## RuAl(110) on YF3(010) (β-YF3 structure)
r2SCAN+rVV10 results
interlayer distance at the interface: 2.04 angstrom